the (110) tetragonal InAl5 surface (space group P4/mmm) (8.3 Å thin film) was studied in DFT-r2SCAN, where its WF equals 4.3 eV.
Within MS-PBEl, the (010) orthorhombic Ti3AuAl2 surface (space group Cmmm) (17.6 Å thin film) is found to have a mean density of states in a window of roughly ±0.2 eV centred on E_F of 1.057 states/eV per atom.